Computed values

## Co2AgAu (space group P-6m2), +2.25% uniaxial strain along [1-100]
MACE-MPA-0 (machine-learned potential) results
energy relative to the unstrained structure: 3.048 meV per atom
uniaxial normal stress (compression negative): 2.912 GPa

## Heusler Au2InYb, -0.75% isotropic strain within the (111) plane
CHGNet 0.3.0 (machine-learned potential) results
energy relative to the unstrained structure: -1.609 meV per atom
avg. in-plane stress (+ = tension): 1.341 GPa

## N2OTi2 (space group Cmc2_1), +0.75% isotropic strain within the (010) plane
PBEsol results
energy relative to the unstrained structure: 0.801 meV per atom
avg. in-plane stress (+ = tension): 1.139 GPa

## Ruddlesden–Popper KLaO4Ti, +1.6% isotropic strain within the (001) plane
SevenNet-0 (machine-learned potential) results
energy relative to the unstrained structure: 3.322 meV per atom
avg. in-plane stress (+ = tension): 2.260 GPa

## Ti3W3Ir2 (space group Pmm2), +1.2% biaxial strain in the (001) plane
MACE-MPA-0 (machine-learned potential) results
energy relative to the unstrained structure: 5.828 meV per atom
avg. in-plane stress (+ = tension): 4.903 GPa

## W3MoS8 (space group P-6m2), -0.5% uniaxial strain along [1-100]
CHGNet 0.3.0+D3(BJ) (machine-learned potential) results
energy relative to the unstrained structure: 0.178 meV per atom
uniaxial normal stress (compression negative): -0.675 GPa

## ordered CdS0.5Se0.5 (space group P4/mmm), +1.6% uniaxial deformation along [001], cell otherwise fixed
r2SCAN+D4 results
energy relative to the unstrained structure: 2.175 meV per atom
uniaxial normal stress (compression negative): 1.973 GPa

## Y2GeSiO7 (space group Cm), +3% uniaxial strain along [001]
PBE results
energy relative to the unstrained structure: 4.273 meV per atom
uniaxial normal stress (compression negative): 3.428 GPa

## CoMnNi6 (space group P4/mmm), -3% [001] uniaxial strain
PET-OMat-S (machine-learned potential) results
energy relative to the unstrained structure: 4.302 meV per atom
uniaxial normal stress (compression negative): -3.993 GPa

## In6As5N (space group P31m), +2.4% biaxial strain in the (0001) plane, other dimensions held
GFN1-xTB (tight binding) results
energy relative to the unstrained structure: 10.52 meV per atom
avg. in-plane stress (+ = tension): 2.623 GPa

## NbO6Pb2Zr (space group P4/mmm), +3% [110] uniaxial strain
WC results
remark: doubtful
energy relative to the unstrained structure: 5.655 meV per atom

## ordered Ga0.5Al0.5Sb (space group R3m), -2.25% [0001] uniaxial strain
SevenNet-l3i5 (machine-learned potential) results
energy relative to the unstrained structure: 2.553 meV per atom
uniaxial normal stress (compression negative): -1.200 GPa

## ordered AlAs0.5Sb0.5 (space group P3m1), +2% [0001] uniaxial strain
PBE results
energy relative to the unstrained structure: 3.674 meV per atom
uniaxial normal stress (compression negative): 2.191 GPa

## PtS4Zr (space group P2/m), (100)-plane biaxial strain: -3%, cell clamped out of plane
PBE+D3(BJ) results
energy relative to the unstrained structure: 19.57 meV per atom
avg. in-plane stress (+ = tension): -5.352 GPa

## ordered In0.5Ga0.25Al0.25As (space group Pmm2), +2.4% isotropic strain within the (010) plane
PBEsol results
energy relative to the unstrained structure: 10.43 meV per atom
avg. in-plane stress (+ = tension): 2.702 GPa

## CdS2TeZn2 (space group P3m1), -1% isotropic strain within the (11-20) plane
PBEsol results
energy relative to the unstrained structure: 1.683 meV per atom
avg. in-plane stress (+ = tension): -1.016 GPa

## B2MgO6Ti (space group R-3), -0.8% isotropic strain within the (11-20) plane
PBE results
energy relative to the unstrained structure: 1.296 meV per atom
avg. in-plane stress (+ = tension): -2.399 GPa

## As3Ga2In (space group P3m1), +1.6% isotropic strain within the (10-10) plane
PBEsol results
energy relative to the unstrained structure: 4.528 meV per atom
avg. in-plane stress (+ = tension): 1.927 GPa

## Pt3S6Se2Ti (space group P3m1), +2.4% isotropic strain within the (0001) plane
PBE+D3(BJ) results
energy relative to the unstrained structure: 12.14 meV per atom
avg. in-plane stress (+ = tension): 4.410 GPa

## ordered Si0.125Ge0.875 (space group Pmm2), +1.5% [100]/[010] shear strain
MACE-MPA-0 (machine-learned potential) results
energy relative to the unstrained structure: 0.491 meV per atom
shear stress component: 0.457 GPa

## cubic Cl6K2Sn (space group Fm-3m), -1% [111] uniaxial strain
PET-OMat-S (machine-learned potential) results
energy relative to the unstrained structure: 0.177 meV per atom
uniaxial normal stress (compression negative): -0.188 GPa

## MgS (space group P6_3mc), -0.5% [1-100] uniaxial strain
MACE-MPA-0 (machine-learned potential) results
energy relative to the unstrained structure: 0.098 meV per atom
uniaxial normal stress (compression negative): -0.269 GPa

## WMoS4, sheet, +2% biaxial strain in its plane
PET-OMAD-S (machine-learned potential) results
energy relative to the unstrained structure: 12.07 meV per atom
average in-plane stress (tensile positive): 3.254 N/m

## ilmenite NiTiO3 (space group R-3), -2.4% uniaxial strain along [1-100]
PET-OMat-S (machine-learned potential) results
energy relative to the unstrained structure: 4.417 meV per atom
uniaxial normal stress (compression negative): -5.626 GPa